Calculated properties

According to ωB97M-V//ωB97X-D3(BJ), the gas-phase dissociation AlMe2(SiMe3)⁻ → AlMe(SiMe3) + CH3⁻ (remark: not checked against measurements) has a dissociation energy D_0 of 3.64 eV.
According to ωB97M-V//ωB97X-D3(BJ), gas-phase bond cleavage in CClBr<sub>2</sub>I⁻ yielding CBr<sub>2</sub>I + Cl⁻ (remark: not checked against measurements) has a dissociation energy D_0 of 1.11 eV.
According to ωB97M-V//ωB97X-D3(BJ), the gas-phase dissociation GeEt2Cl2⁻ → GeEtCl2⁻ + C2H5 (remark: not checked against measurements) has a dissociation energy D_0 of 1.00 eV.
At the ωB97M-V//ωB97X-D3(BJ) level, the ZnCl + Br⁺ dissociation channel of isolated ZnClBr⁺ (remark: not checked against measurements) shows a dissociation energy D_0 of 4.62 eV.
At the ωB97M-V//ωB97X-D3(BJ) level, the gas-phase dissociation ZrCl2(NEt2)⁻ → ZrCl2 + NEt2⁻ (remark: not checked against measurements) shows a dissociation energy D_0 of 4.25 eV.
According to ωB97M-V//ωB97X-D3(BJ), the gas-phase dissociation Ir(hfac)(CO)⁺ → Ir(hfac) + CO⁺ (hfac: hexafluoroacetylacetonato) (remark: not checked against measurements) has a dissociation energy D_0 of 8.81 eV.
According to ωB97M-V//ωB97X-D3(BJ), the gas-phase dissociation Mo(PhEt)(CO)2⁻ → Mo(PhEt)(CO)⁻ + CO (PhEt: ethylbenzene) (remark: not checked against measurements) has a dissociation energy D_0 of 2.29 eV.
According to ωB97M-V//ωB97X-D3(BJ), TiCl(NH<sub>3</sub>)⁺ → NH<sub>3</sub>⁺ + TiCl (gas phase) (remark: not checked against measurements) has a dissociation energy D_0 of 5.41 eV.
At the ωB97M-V//ωB97X-D3(BJ) level, Cl atom loss from gas-phase BCl<sub>3</sub>⁻ to give BCl<sub>2</sub>⁻ (remark: not checked against measurements) shows a dissociation energy D_0 of 4.15 eV.
According to ωB97M-V//ωB97X-D3(BJ), I atom loss from gas-phase POI<sub>2</sub>⁻ to give POI⁻ (remark: not checked against measurements) has a dissociation energy D_0 of 2.58 eV.
According to ωB97M-V//ωB97X-D3(BJ), the gas-phase dissociation SnCl3(dmae)⁻ → SnCl3 + dmae⁻ (dmae: 2-dimethylaminoethoxo) (remark: not checked against measurements) has a dissociation energy D_0 of 3.77 eV.
According to ωB97M-V//ωB97X-D3(BJ), the gas-phase dissociation TiCl2Br2⁺ → TiCl2Br⁺ + Br (remark: not checked against measurements) has a dissociation energy D_0 of 1.49 eV.
At the ωB97M-V//ωB97X-D3(BJ) level, the GeF<sub>3</sub> + I⁺ dissociation channel of isolated GeF<sub>3</sub>I⁺ (remark: not checked against measurements) shows a dissociation energy D_0 of 2.37 eV.
According to ωB97M-V//ωB97X-D3(BJ), the gas-phase dissociation SbEt2⁻ → SbEt⁻ + C2H5 (remark: not checked against measurements) has a dissociation energy D_0 of 2.05 eV.
According to ωB97M-V//ωB97X-D3(BJ), bond cleavage in the gas-phase Sn(OH) anion yielding neutral Sn and the OH anion (remark: not checked against measurements; an atom's spin-orbit lowering may be too small) has a dissociation energy D_0 of 2.80 eV.
According to ωB97M-V//ωB97X-D3(BJ), the gas-phase dissociation SeH(NHMe)⁺ → SeH⁺ + NHMe (remark: not checked against measurements) has a dissociation energy D_0 of 3.92 eV.
According to ωB97M-V//ωB97X-D3(BJ), gas-phase bond cleavage in AuF<sub>3</sub>⁻ yielding AuF<sub>2</sub> + F⁻ (remark: not checked against measurements) has a dissociation energy D_0 of 2.89 eV.
At the ωB97M-V//ωB97X-D3(BJ) level, the gas-phase dissociation W(CO)5(NCMe)⁺ → W(CO)5 + MeCN⁺ (NCMe: acetonitrile) (remark: not checked against measurements; far from the other functionals) shows a dissociation energy D_0 of 6.38 eV.
At the ωB97M-V//ωB97X-D3(BJ) level, the gas-phase dissociation RuCpH(CO)2⁺ → RuH(CO)2⁺ + Cp (remark: not checked against measurements) shows a dissociation energy D_0 of 4.13 eV.
According to ωB97M-V//ωB97X-D3(BJ), the gas-phase dissociation LaCp⁻ → La + Cp⁻ (remark: not checked against measurements; an atom's spin-orbit lowering may be too small) has a dissociation energy D_0 of 2.86 eV.
According to ωB97M-V//ωB97X-D3(BJ), the gas-phase dissociation Co(MeCp)(CO)2⁻ → Co(CO)2⁻ + MeCp (remark: not checked against measurements; the double hybrid and the other functionals disagree; spin-contaminated; a ground state's spin is unsure) has a dissociation energy D_0 of 3.12 eV.
At the ωB97M-V//ωB97X-D3(BJ) level, the gas-phase dissociation GeHCl2⁻ → GeCl2 + H⁻ (remark: not checked against measurements) shows a dissociation energy D_0 of 3.52 eV.
At the ωB97M-V//ωB97X-D3(BJ) level, the gas-phase dissociation MoH2Cl4⁺ (in loosely held pieces) → MoHCl4 + H⁺ (remark: not checked against measurements) shows a dissociation energy D_0 of 7.65 eV.
At the ωB97M-V//ωB97X-D3(BJ) level, the gas-phase dissociation ZrCpF⁺ → ZrCp + F⁺ (remark: not checked against measurements; a ground state's spin is unsure) shows a dissociation energy D_0 of 18.43 eV.
At the ωB97M-V//ωB97X-D3(BJ) level, the gas-phase dissociation GaH3(SMe2)⁻ (in loosely held pieces) → GaH2(SMe2)⁻ (as loosely held pieces) + H (remark: not checked against measurements; the ion is at best metastable; a dipole-bound anion wouldn't show in this basis) shows a dissociation energy D_0 of 2.43 eV.
According to ωB97M-V//ωB97X-D3(BJ), the TaCl<sub>3</sub>(O<sub>2</sub>CH) + Cl⁺ dissociation channel of isolated TaCl<sub>4</sub>(O<sub>2</sub>CH)⁺ (remark: not checked against measurements) has a dissociation energy D_0 of 6.49 eV.
At the ωB97M-V//ωB97X-D3(BJ) level, the gas-phase dissociation TeCl2⁺ → TeCl⁺ + Cl (remark: not checked against measurements) shows a dissociation energy D_0 of 2.58 eV.
At the ωB97M-V//ωB97X-D3(BJ) level, the gas-phase dissociation Y(tBu)Cl2⁻ → Y(tBu)Cl + Cl⁻ (remark: not checked against measurements) shows a dissociation energy D_0 of 2.87 eV.
According to ωB97M-V//ωB97X-D3(BJ), the gas-phase dissociation FeI2⁻ → FeI + I⁻ (remark: not checked against measurements; a ground state's spin is unsure) has a dissociation energy D_0 of 3.01 eV.
At the ωB97M-V//ωB97X-D3(BJ) level, the gas-phase dissociation Si(NsBu2)⁺ → Si + NsBu2⁺ (rearranged) (remark: not checked against measurements) shows a dissociation energy D_0 of 2.73 eV.
According to ωB97M-V//ωB97X-D3(BJ), gas-phase bond cleavage in CoH<sub>2</sub>Cl⁻ yielding CoH<sub>2</sub> + Cl⁻ (remark: not checked against measurements; unsure, as CCSD(T) disagrees) has a dissociation energy D_0 of 2.11 eV.
At the ωB97M-V//ωB97X-D3(BJ) level, H atom loss from gas-phase Ga(O)H⁻ to give GaO⁻ (remark: not checked against measurements) shows a dissociation energy D_0 of 1.16 eV.